Simulation summary

CaSc2S3 (space group P-3m1, #164) was studied in r²SCAN, where its N(EF) equals 0.33 per eV per atom. HfCrCo4 (space group F-43m, #216) was studied in r²SCAN, where its N(EF) equals 1.23 per eV per atom.